Task: estimate the r2SCAN on r2SCAN+rVV10 geometries result for a surface O atom (bonded to 3 Al, and to Hf of the adsorbate; 1.8 Å below the adsorbate-free surface's top heavy atom) beside intact adsorbed HfF4 on amorphous Al<sub>2</sub>O<sub>3</sub> with 7.2 OH groups/nm² (adsorbate coverage of 0.90 per nm²) (remark: one small patch, and a learned potential made the glass; the surface is metastable, as it has a lower form; a bond of the surface opens).
Answer: Bader charge of O (ground state) -1.61 e and Bader charge of O (with the core hole, counting its charge) -0.93 e

Q: What does r2SCAN on r2SCAN+rVV10 geometries give for the reaction B-N + HF → B-F + H-N of one molecule with one B-N bond in SiBCN (amorphous, 8 at% H, model formula Si<sub>28</sub>B<sub>24</sub>N<sub>54</sub>C<sub>8</sub>H<sub>10</sub>) (at one 1.44 Å bond picked for a low transition state, with the attacked B bonded to 3 N, and the leaving N to 1 H, 1 B and 1 Si at angles of 116° and 118° to the bond) (remark: not checked against measurements; the glass is a bond-switching model; this glass's gap and easiest reactions may be those of defects)?
A: The energy of the molecule beside the bond before it reacts (relative to the free gas and the empty glass) is -0.54 eV.

Q: What does PBEsol ΔSCF on r2SCAN+rVV10 geometries give for a surface Ru atom (bonded to 6 Al and 4 Ru, and to C and S of the adsorbate; level with the adsorbate-free surface's top heavy atom) beside intact adsorbed COS on bare RuAl(110) surface (adsorbate coverage of 1.00 per nm²) (remark: its lab check passed, but had no case like this; its calibration, in a metal, may not carry over; at best metastable, as a reacted form is lower)?
A: The core-level Ru 3d5/2 binding energy (from the Fermi level, calibrated to one measured line) is 278.94 eV.

Q: What does DD-RSH-CAM give for an interstitial Ru atom in wurtzite gallium mononitride (P6<sub>3</sub>mc) (remark: a lower state may be missing; less sure for a partly filled d or f shell; this method missed its lab check)?
A: The transition level above valence band (+3/+2) is 0.30 eV and the transition level below conduction band (+3/+2) is 3.33 eV.

Task: estimate the LAK on r2SCAN geometries result for an O atom (bonded to 1 In and 2 Ga; 2.97 Å from the defect) at an O vacancy (charge +2; the missing O was bonded to 3 Ga; nearest metals Ga at 2.0 Å, Ga at 2.1 Å, Ga at 2.5 Å, In at 3.0 Å and Ga at 3.3 Å) in a-In-Ga-O (cation ratio In:Ga = 1:5) (remark: such values missed their lab check; a learned potential made the glass; the sign means little, as η is near 1).
Answer: quadrupole coupling C_Q of ¹⁷O 4.89 MHz

Q: What does PBEsol ΔSCF on r2SCAN+rVV10 geometries give for a surface Co atom (bonded to 9 Co, and to Hf of the adsorbate; 0.2 Å below the adsorbate-free surface's top heavy atom) beside intact adsorbed HfCl4 on bare Co(0001) (coverage 1.19 per nm²) (remark: its lab check passed, but had no case like this; about the mean of a spin-split line)?
A: The core-level Co 2p3/2 binding-energy shift (relative to the substrate's own line) is 0.05 eV.

Task: estimate the HSE06 on r2SCAN geometries result for a Ga atom (neighbours O at 1.89, 1.91, 1.92, 1.95 and 1.96 Å; nearest metal Ga at 2.93 Å; 4.8 Å from the defect) at an O vacancy (charge +1; the missing O was bonded to 1 In and 3 Ga; nearest metals Ga at 1.8 Å, Ga at 1.8 Å, Ga at 2.3 Å, In at 2.8 Å and Ga at 3.1 Å) in amorphous In-Ga oxide (In:Ga = 1:2) (remark: a learned potential made the glass; this form is never the stable one in HSE06).
Answer: net s spin on the atom (in its PAW sphere) 0.002 electrons, net p spin on the atom (in its PAW sphere) 0.002 electrons and net d spin on the atom (in its PAW sphere) 0.001 electrons

Task: estimate the r2SCAN ΔSCF on r2SCAN+rVV10 geometries result for an N atom (in C3H3N2; bonded to 2 C, and to 2 Mo of the surface) of reacted imidazole (split into C3H3N2 (on Mo) and H (on Mo)) on Mo(110)-(2×1) with 0.5 ML of O in threefold hollow sites (adsorbate coverage of 0.89 per nm²) (remark: not checked against measurements; other products may be lower).
Answer: core-level N 1s binding-energy shift (relative to N bonded to 2 C in gaseous imidazole, after adding the adsorbate-free surface's work function) -0.20 eV, initial-state part of the N 1s shift (relative to N bonded to 2 C in gaseous imidazole, after adding the adsorbate-free surface's work function) 2.97 eV and final-state (screening) part of the N 1s shift (relative to N bonded to 2 C in gaseous imidazole, after adding the adsorbate-free surface's work function) -3.17 eV

Task: estimate the LAK on r2SCAN geometries result for an O atom (bonded to 4 In at 2.13 to 2.28 Å) in In<sub>2</sub>O<sub>3</sub> in the amorphous state (quenched sample no. 1, free of defects) (remark: such values missed their lab check; a learned potential made the glass).
Answer: quadrupole coupling C_Q of ¹⁷O -0.99 MHz

Task: estimate the a collision-limit estimate on ωB97M(2)//PBE0-D3(BJ) result for the gas-phase reaction Si(NMe2)2(OH)2 → Si(NMe2)(OH)2 + NMe2 (remark: not checked against measurements).
Answer: log10 of an upper bound on the high-pressure rate constant in s⁻¹ (200 °C) -26.9, log10 of an upper bound on the high-pressure rate constant in s⁻¹ (300 °C) -18.7 and log10 of an upper bound on the high-pressure rate constant in s⁻¹ (400 °C) -12.9

Q: What does r2SCAN+rVV10 give for t-ZrO<sub>2</sub> (P42/nmc) (+1% biaxial strain relative to the polar phase's (101) plane, lowest-energy orientation for this phase)?
A: The effective coordination number of Zr is 6.5, the mean bond length of Zr is 2.154 Å, the effective coordination number of O is 3.3 and the mean bond length of O is 2.154 Å.

Q: What does CCSD(T)//ωB97X-D3(BJ) give for the gas-phase silylation Ni(CH2CHCH2)Cp + SiH2Cl2 → Ni(SiHCl2)Cp + CH3CHCH2 (remark: not checked against measurements; a large T1 diagnostic; a ground state's spin is unsure)?
A: The reaction enthalpy at 298 K is 61.4 kJ/mol.

Task: estimate the DD-r2SCAN result for a pair made of an interstitial H atom and a N-for-O substitution in m-hafnium dioxide (on O bonded to 4 Hf at 2.20 Å on average, magnetization 1 μB per cell at charge -1 and 0 μB per cell at charge -2, not the lowest-energy form at charge -1) (remark: one charge is never the lowest (negative U); the pair isn't bound at some charges; such values missed their lab check).
Answer: relaxation energy (charge -1, from the geometry of charge -2) 1.76 eV, Huang Rhys factor (charge -1, from the geometry of charge -2) 51, effective phonon energy (charge -1, along the -1/-2 configuration coordinate) 31 meV, relaxation energy (charge -2, from the geometry of charge -1) 2.09 eV, Huang Rhys factor (charge -2, from the geometry of charge -1) 50 and effective phonon energy (charge -2, along the -1/-2 configuration coordinate) 39 meV

Task: estimate the detailed balance with unit sticking on r2SCAN+rVV10//rev-vdW-DF2 result for adsorbed HCp on the (100) surface of HfN terminated by both hafnium and nitrogen (remark: the same calculation in rev-vdW-DF2 missed its lab check on binding energies; the program warned about an electronic state).
Answer: log10 of the desorption rate constant in s⁻¹ (200 °C) -6.1, log10 of the desorption rate constant in s⁻¹ (300 °C) -1.9 and log10 of the desorption rate constant in s⁻¹ (400 °C) 1.0

Task: estimate the r2SCAN meta-GGA result for P substituting for Cu at the metastable Σ5 (310)[001] symmetric tilt grain boundary in θ-CuAl<sub>2</sub> (replacing copper 1.5 Å from the grain-boundary plane, one solute atom for every 0.91 nm²) (remark: not checked against measurements; the solute relaxes over 1 Å off that site).
Answer: segregation energy from a substitutional site in bulk CuAl2 (negative if bound) -0.44 eV

Q: What does LAK with a full core hole on r2SCAN geometries give for an O atom (of a hydroxyl; neighbours Ga at 1.81 Å (which has 4 O), Zn at 1.96 Å (4 O); H at 1.034 Å; 1.03 Å from the defect) at interstitial H (charge +1; as a hydroxyl; nearest metals Ga at 2.2 Å, Zn at 2.3 Å, Zn at 2.4 Å, In at 3.1 Å and Ga at 3.1 Å) in InGaZnO<sub>4</sub> (amorphous, low density, 4.75 g/cm³) (remark: such values missed their lab check; a learned potential made the glass; includes a lasting rearrangement of the glass)?
A: The shift of the onset of the O K-edge absorption (relative to the same atom without the defect) is 1.27 eV and the shift of the centroid of the O K-edge absorption (relative to the same atom without the defect) is 0.93 eV.

Task: estimate the PBEsol ΔSCF on HSE06 geometries result for an O atom (bonded to 3 Al at 1.73 to 2.01 Å; 1.4 Å from the defect's centre; 2.3 Å into the amorphous Al2O3 from the interface) at an O vacancy with added 2 H (charge +2; 1.4 Å into the amorphous Al2O3 from the interface) in a stack of Al<sub>2</sub>O<sub>3</sub> on InGaZn<sub>4</sub>O<sub>7</sub> (both amorphous) (remark: atoms' shifts narrowly missed their lab check; one small model of the interface; includes a wider rearrangement of the stack; includes this model's interface dipole).
Answer: core-level O 1s binding-energy shift (relative to the mean line inside the amorphous InGaZn4O7 without the defect) 1.04 eV, initial-state part of the O 1s shift (relative to the mean line inside the amorphous InGaZn4O7 without the defect) -0.22 eV and final-state (screening) part of the O 1s shift (relative to the mean line inside the amorphous InGaZn4O7 without the defect) 1.26 eV

Task: estimate the r2SCAN+rVV10 result for the band of the bend of NH bonded to two Si (mixed with the torsion of OH bonded to Si; bend of OH bonded to Si; the lower in wavenumber of 2 such; 9 modes per cell) on β-Si<sub>3</sub>N<sub>4</sub>(0001) with surface densities of 6.0 nm⁻² for OH and 6.0 nm⁻² for NH (1.5 nm² per periodic cell) (remark: such values missed their lab check in r2SCAN+rVV10).
Answer: harmonic wavenumber (intensity-weighted mean) 812 cm-1 and harmonic wavenumber with D in place of H 599 cm-1

Q: What does HSE06 on r2SCAN geometries give for 1/3[-12-10](10-10) slip in hexagonal cadmium(II) sulfide (P6<sub>3</sub>mc) (slip between atomic layers separated by 2.40 Å) (remark: not checked against measurements)?
A: The unstable stacking fault energy (also relaxed sideways) is 588 mJ/m².

Task: estimate the transition-state theory on r2SCAN+rVV10 result for the reaction H* + H* → H2(g) (recombinative desorption) at neighbouring atoms of two dimers in one row (Si-H and Si-H) on otherwise clean Si(001)-(2×1) with one subsurface Ge atom directly below the reaction site (in-plane supercell area 2.36 nm²) (remark: this method missed its lab check on barriers; a bare dimer is flat rather than buckled in some state).
Answer: log10 of the rate constant of crossing the barrier in s⁻¹ (400 °C) -2.4, log10 of the rate constant of crossing the barrier in s⁻¹ (600 °C) 1.4, log10 of the rate constant of crossing the barrier in s⁻¹ (800 °C) 3.8 and log10 of the rate constant of crossing the barrier in s⁻¹ (1000 °C) 5.4

Task: estimate the RPBE result for a single Si adatom on Cu(100) (remark: not checked against measurements).
Answer: adsorption energy from the free atom (negative if bound) -4.205 eV

Task: estimate the PBEsol (partly with r2SCAN force constants) + T-matrix and Boltzmann transport result for an interstitial H atom in zinc-blende boron monophosphide (F-43m) (charge state -1, free-carrier scattering neglected, defect concentration 1 × 10²⁰ cm⁻³) (remark: the same calculation in r2SCAN missed its lab check on dopants that give free carriers; from a small supercell, whose images affect the defect strongly).
Answer: mean phonon-defect scattering rate from the force-constant change alone (1.5 THz) 0.011 ns⁻¹, mean phonon-defect scattering rate from the force-constant change alone (2 THz) 0.036 ns⁻¹, mean phonon-defect scattering rate from the force-constant change alone (3 THz) 0.22 ns⁻¹, mean phonon-defect scattering rate from the force-constant change alone (4 THz) 1.0 ns⁻¹, mean phonon-defect scattering rate from the force-constant change alone (6 THz) 70 ns⁻¹ and mean phonon-defect scattering rate from the force-constant change alone (8 THz) 76 ns⁻¹

Task: estimate the RPBE on r2SCAN geometries result for solute W atoms in tetragonal Ta<sub>4</sub>N<sub>3</sub> (I4/mmm) (ordered structure, rich conditions bounded by elemental reservoirs or zero-cost vacancies, competing compounds excluded) (remark: the same calculation in r2SCAN missed its lab check; this route is in doubt).
Answer: equilibrium activation energy of diffusion by Ta vacancies, from its most stable site (Ta-rich) 3.90 eV and equilibrium activation energy of diffusion by Ta vacancies, from its most stable site (N-rich) 3.81 eV

Task: estimate the ωB97X-D3(BJ) result for gaseous Hf(NCO)3 (name: tris(isocyanato)hafnium).
Answer: Hf-N distance (center to ligand) 2.035 Å and N-Hf-N angle 120 degrees

Task: estimate the HSE06 hybrid DFT result for a pair made of an interstitial H atom and a substitutional Pt dopant in c-elemental silicon (charge 0, spin 1/2, about Cs symmetry, nucleus: Si with 4 Si at 2.36 to 2.38 Å, 3.89 Å from the atom with the most spin, mean of 2 alike) (remark: the isotropic part lacks core polarization).
Answer: isotropic ²⁹Si hyperfine coupling a -14.9 MHz and axial ²⁹Si hyperfine coupling b (A∥ = a + 2b) -2.86 MHz

Q: What does PBE0-D3(BJ)/SMD//B3LYP-D4 give for the aqueous In(OH)<sub>2</sub>(H<sub>2</sub>O)-OIn(OH)<sub>2</sub>(H<sub>2</sub>O) + H<sub>2</sub>SO<sub>4</sub> reaction (In–O cleavage, In<sub>2</sub>O<sub>3</sub> cluster model) (3 extra explicit H2O, [preassociated etchant] = 1 M, via initial coordination of the entering group to the metal) (remark: this method missed its lab check; the change with temperature is unreliable; the metal has fewer neighbors than in many solids, so may react far more easily than its film; the metal may hold too few waters; ωB97M-V's barriers on metals are below measured ones; forms with a further bridge, which can be much lower, were left out)?
A: The log10 of the Eyring rate per bond in s⁻¹ (80 °C, 1 mol/L of preassociated etchant) is 5.4 and the log10 of the Eyring rate per bond in s⁻¹ (160 °C, 1 mol/L of preassociated etchant) is 6.6.

Task: estimate the RPBE result for cluster of 2 Cu atoms on Ir(111) (without surface reaction) (remark: the same calculation in r2SCAN+rVV10 missed its lab check).
Answer: energy of the heaped or upright form less the flat-lying form 1.69 eV

Q: What does RPBE//rev-vdW-DF2 give for adsorbed MoOCl<sub>2</sub> on Si-terminated Mo<sub>5</sub>Si<sub>3</sub>(110) (remark: the same calculation in rev-vdW-DF2 missed its lab check)?
A: The adsorption energy (negative if bound) is -2.27 eV and the formation energy (against Mo(s), HCl(g), H2O(g) and H2(g)) is -1.69 eV.

Task: estimate the LC-ωPBE-D3(BJ)/SMD//B3LYP-D4 result for Si(OSiH<sub>3</sub>)<sub>2</sub>F-OSiH<sub>3</sub> + NH<sub>4</sub>⁺/F⁻ (aqueous Si–O cleavage, SiO<sub>2</sub> cluster model) (reactants plus 3 explicit H2O, preformed etchant complex conc. 1 M, associative mechanism, alt. to lowest path found) (remark: this method missed its lab check).
Answer: Gibbs energy barrier at 25 °C (largest rise from the reactants or any minimum reached first) 78.9 kJ/mol

Q: What does optB88-vdW//r2SCAN+rVV10 give for the reaction [C5H6O2]H* + TiCl4 → [C5H6O2]TiCl3* + HCl at a full inhibitor layer of acetylacetone (enol) (bound by Hacac → C5H7O2* + ½ H2; 2.5 per nm²) on clean (0001) facet of Ru (in-plane cell area 1.57 nm²) (remark: not checked against measurements; the top may be a constrained point on the way into the layer)?
A: The transition-state energy (relative to the separated reactants) is -0.65 eV.

Task: estimate the r2SCAN+rVV10 on rescaled rev-vdW-DF2 geometries result for Ga in place of one Si atom 0.5 Å below the Si-terminated tetragonal MoSi2(112) surface (remark: the same calculation in rev-vdW-DF2 missed its lab check on pure metals).
Answer: substitution energy (Ga taken from gaseous GaH3 minus 3/2 H2, Si returned to solid Si) -1.54 eV and segregation energy (from the like site 4.4 Å deep, negative if this site is favored) -0.56 eV

Q: What does HSE06+rVV10 on r2SCAN+rVV10 geometries give for isolated Na atom on a suspended pristine 1T-HfSe<sub>2</sub> monolayer (remark: the same calculation in r2SCAN+rVV10 missed its lab check)?
A: The binding energy (at its deepest site, against the free atom, positive if bound) is 2.16 eV.